PET-OMAD-S (machine-learned potential) predicts that the (100) surface of ScTaO4 in Cmmm (13.3 Å film) has a γ$_{surf}$ of 1.81 J m-2. PBE gives a (10$\bar{1}$0) slab of Pd$_5$Ni in #164 (7.2 Å thick) a γ$_{surf}$ of 1.55 J m-2. EAM (force field) gives a (11$\bar{2}$0) slab of NiAl$_3$ in #166 (4.2 Å thick) a γ$_{surf}$ of 1.37 J m-2. PBE+D3(BJ) gives a (11$\bar{2}$0) slab of hexagonal MgB$_2$ (6.2 Å thick) (remark: doubtful: it includes the strain energy of another functional's geometry) a γ$_{surf}$ of 2.88 J m-2. MEAM (force field) predicts that a (001) slab of Mn$_2$Fe$_3$ in #71 (18.8 Å thick) has a γ$_{surf}$ of 2.11 J m-2. WC predicts that the (001) surface of Ta3N5 in Cmcm (10.2 Å film) has a γ$_{surf}$ of 1.94 J m-2. PBEsol predicts that a (100) slab of O'3-NaNiO$_2$ in #12 (7.5 Å thick) has a γ$_{surf}$ of 0.88 J m-2. SevenNet-0 (machine-learned potential) gives the (11-20) surface of rhombohedral BiAlO3 in R3c (8.1 Å film) a γ$_{surf}$ of 0.91 J m-2.